First-principles data

orthorhombic CrI$_2$
functional: r²SCAN+U+rVV10
elastic constant C$_{44}$: 6.3 GPa
elastic constant C$_{55}$: 6.3 GPa
elastic constant C$_{66}$: 11.2 GPa

mullite-type NdMn$_2$O$_5$
functional: r²SCAN+U
shear modulus: 83.0 GPa
elastic modulus: 214 GPa
lateral contraction ratio ν: 0.29
D$_{calc}$: 5.96 g/cm^3
K: 164 GPa
universal anisotropy index (5G_V/G$_R$ + K$_V$/K$_R$ − 6): 0.34
experiment: density 5.98 g/cm³ (X-ray)

cubic Hf1 O6 Sr2 Tc1 (#225)
functional: r2SCAN
Hf quadrupolar coupling magnitude: 29.6 MHz
highest NQR transition frequency for Hf: 6.34 MHz
principal component of the electric field gradient at the technetium site: -0.17 ×10²¹ V/m²
η of the EFG at Tc: 0.00
Tc quadrupolar coupling magnitude: 0.530 MHz
highest NQR transition frequency for Tc: 0.088 MHz

hexagonal Al3 La3 Rh1 Si2 (#189)
functional: r2SCAN
principal component of the electric field gradient at the aluminum site: -2.68 ×10²¹ V/m²
η of the EFG at Al: 0.17
Al quadrupolar coupling magnitude: 9.48 MHz
highest NQR transition frequency for Al: 2.83 MHz
principal component of the electric field gradient at the silicon site: -5.07 ×10²¹ V/m²
η of the EFG at Si: 0.00